Simulation summary

crystal	case	functional	remark	result
W(C6H6)_ads → W_ads + C6H6_ads step on Si-terminated WSi2(112) with the tetragonal structure	-	harmonic transition-state theory on optB88-vdW//rev-vdW-DF2	the same calculation in rev-vdW-DF2 missed its lab check on barriers; only an estimate, as no saddle converged	log10 of the forward rate coefficient in s⁻¹ at 200 °C -7.6; log10 of the forward rate coefficient in s⁻¹ at 300 °C -3.8; log10 of the forward rate coefficient in s⁻¹ at 400 °C -1.1; log10 of the reverse rate constant in s⁻¹ at 300 °C, per site at unit coverages 10.4
reaction Ru(Cp)* + H* → Ru* + CpH* on Al-terminated RuAl(100)	-	harmonic transition-state theory on optB88-vdW//rev-vdW-DF2	the same calculation in rev-vdW-DF2 missed its lab check on barriers; the path may rise further; only an estimate, as no saddle converged	log10(k_f/s⁻¹) at 200 °C, per site at unit coverages -12.0; log10(k_f/s⁻¹) at 300 °C, per site at unit coverages -7.4; log10(k_f/s⁻¹) at 400 °C, per site at unit coverages -4.1; log10 of the reverse rate constant in s⁻¹ at 300 °C, per site at unit coverages 6.1
polar orthorhombic (Pca21) Hf0.5Zr0.5O2 with Ga on 12.5% of the cation sites and Ta on 12.5% of the cation sites	stress-free, one quasi-random Hf12Zr12Ga4Ta4O64 cell	PBEsol	not checked against measurements; uncertain, as one strain is very soft	Hill-averaged bulk modulus 169 GPa; Hill shear modulus, G_H 89 GPa
interstitial F at the Σ5 (310)[001] symmetric tilt grain boundary in CsCl-type IrAl	most stable site, one solute atom per 0.85 nm²	r2SCAN	-	nearest Al neighbour distance from the F solute 1.80 Å; Bader charge on the F solute atom -1.06 e; atomic volume of the F solute (Voronoi) 11.9 Å³